Formula, Space group, Method, Remark, ΔE_mix vs. C2/m Al2O3 and C2/m Ga2O3 [meV atom⁻¹]
AlGa3O6, Cm, MACE-MPA-0+D3(BJ) (machine-learned potential), -, 0.084
ordered Al1.5Ga0.5O3, No. 8, WC, doubtful: it includes the strain energy of another functional's geometry, -5.174
monoclinic AlGaO3, C2/m, PBEsol, -, -15.53